Calculated properties

| Compound | Space group | Case | Method | Remark | Result |
|---|---|---|---|---|---|
| Y₆AuTe₅ | C2/m, no. 12 | 197Au Mössbauer parameters | r2SCAN+rVV10 | - | Au quadrupole splitting 0.54 mm/s; gold electric field gradient (Vzz) 4.77 ×10²¹ V/m²; η of the EFG at Au 0.67 |
| Ca₂CrF₈ | P-1, no. 2 | - | r2SCAN with spin–orbit coupling | - | magnetocrystalline anisotropy constant 0.14 MJ/m³; magnetic anisotropy ΔE 0.13 meV per magnetic atom |
| Sr2MnSb2 | Pnma | - | r2SCAN | - | Neel temperature 83 K; magnetic transition temperature (MFA) 409 K; spin-wave bandwidth 39 meV; maximum spin-wave velocity 13 km/s; minimum spin-wave velocity 2.1 km/s |
| Pnma SrV2O6(100) on R-3m GeSb2Te4(0001) | - | - | r2SCAN+rVV10 with HSE06 band edges | this method missed its lab check | CBM of the film relative to the substrate 0.16 eV |
| Tl₃Co₂Cl₈ | C2/m, no. 12 | - | HSE06 | - | theoretical band gap 0.59 eV |
| YMnW₂O₈ | P1, no. 1 | - | r2SCAN | - | Curie–Weiss temperature -51 K |
| TmAuGe | P6₃mc, no. 186 | 197Au Mössbauer parameters | r2SCAN | - | Au quadrupole splitting 1.28 mm/s; gold electric field gradient (Vzz) 12.1 ×10²¹ V/m²; η of the EFG at Au 0.00 |
| BaNpSe₃ | Pnma, no. 62 | - | r2SCAN+rVV10 | - | average QTAIM atomic volume of Ba 27.0 Å³; average QTAIM atomic volume of Np 20.4 Å³; average QTAIM atomic volume of Se 33.7 Å³ |